Q: What does DFT-PBEsol give for a (001) superlattice of anatase TiO2 and SiO2 (1 and 1 cation planes in turn, stress-free, space group I-4m2, the ideal anatase cell's axes a ≤ b) (remark: the same calculation in r2SCAN+rVV10 missed its lab check)?
A: The frequency of the a-polarised soft phonon is 382 1/cm, the soft-mode frequency ω_s in the b direction is 382 1/cm, the frequency of the c-polarised soft phonon is 460 1/cm, the a-axis soft-mode contribution normalized to the a-axis ionic dielectric constant is 0.24, the b-axis soft-mode contribution normalized to the b-axis ionic dielectric constant is 0.24 and the soft-mode share of the c-axis lattice permittivity is 0.63.

Q: What does CCSD(T)//ωB97X-D3(BJ) give for the splitting of PCl(g) into atomic phosphorus and atomic chlorine (remark: not checked against measurements)?
A: The D_0 is 3.19 eV.

Q: What does PBEsol on r2SCAN+rVV10 geometries give for an MFM capacitor at V = 0 (film: Pca21 ZrO2 (001), both electrodes: VN (111) with V termination) (8 cation layers, rock-salt VN strained to match the film, abrupt interfaces, single domain, polarization referenced to cubic fluorite) (remark: not checked against measurements; the electrode is strained by up to 5.0%)?
A: The out-of-plane E-field in the film (negative if depolarizing) is 1.1 MV/cm.

Q: What does transition-state theory on ωB97M-V//r2SCAN+rVV10 give for the reaction [C5H9O2]* + Hf(NMe2)4 → NMe2* + [C5H9O2]Hf(NMe2)3 (Hf(NMe2)4 = tetrakis(dimethylamido)hafnium) at a full inhibitor layer of pivalic acid (bound by tBuCOOH + OH* → C5H9O2* + H2O; 2.8 per nm²), less one molecule per cell, on amorphous SiO2 with 4.1×10¹⁴ OH/cm² (A = 1.45 nm², P = 10 Pa) (remark: not checked against measurements; an unconfirmed saddle; one patch of a glass that a learned potential made; the slab has a lower form; with estimated vibrations)?
A: The decadic logarithm of the rate coefficient in s⁻¹ for reaction out of the adsorbed state at 250 °C is -0.4.